Simulation summary

amorphous SiO2 with 4.1 OH groups per square nanometer, reaction O-H* + SiMe3(NMe2) → O-SiMe3* + HNMe2 (first ligand exchange), A = 1.45 nm² per surface cell | ωB97M-V//r²SCAN+rVV10 with a CCSD(T) cluster correction (remark: not checked against measurements; one patch of a glass that a learned potential made) | adsorption energy before reaction (negative if bound): -0.96 eV | ΔE_rxn from the separated reactants to the separated products: -1.00 eV | E(adsorbed products) − E(separated reactants), before desorption: -1.54 eV | energy required to desorb the gaseous product: 0.54 eV